## Co4CuFePd5Pt [Pm]
r²SCAN+rVV10 results
net magnetization: 1.13 μ_B/atom